DFT results

HSE06 hybrid DFT predicts that N on O's site near the interface of amorphous SiO2 on amorphous InGaZnO4 (6.5 Å into the amorphous InGaZnO4 from interface 1, at a site bonded to 1 Ga + 1 In + 1 Zn) (remark: one site in one model) has a net spin magnetic moment in charge state +4 of 1 μ_B, a N–O bond length, the shortest bond of the N atom, in charge state +4 of 1.317 Å, an intrinsic atomic orbital (IAO) partial charge of N in charge state +4 of 0.09 e and a largest Hirshfeld atomic magnetic moment, on N, in charge state +4 of 0.50 μ_B.
HSE06 hybrid DFT predicts that interstitial C near the interface of SiO2 on 4H-SiC(11-20) (0.7 Å into the 4H-SiC from interface 2, bonded to 1 C + 3 Si at charge +2, bonded to 1 C + 3 Si at charge -2) (remark: one site in one model; the defect moves or rebonds away from this site) has a net spin magnetic moment in charge state 0 of 0.00 μ_B, a distance from the C atom to its nearest bonded neighbour, C, charge state 0 of 1.597 Å and an intrinsic atomic orbital (IAO) partial charge of C in charge state 0 of -0.78 e.